sodium ferrite (#122) / PBE+U / lead of the best altermagnetic order over the best other: 75.8 meV per magnetic atom / largest altermagnetic splitting: 0.14 eV
FeLa3Sb6 (#21) / r2SCAN / lead of the best altermagnetic order over the best other: 1.7 meV per magnetic atom / mean altermagnetic splitting: 0.018 eV / largest altermagnetic splitting: 0.11 eV / spin polarisation of a current along its best direction: 3 %